r2SCAN+D4 gives orthorhombic TiTe₅ (Cmcm) a volume of 32 Å³ per atom.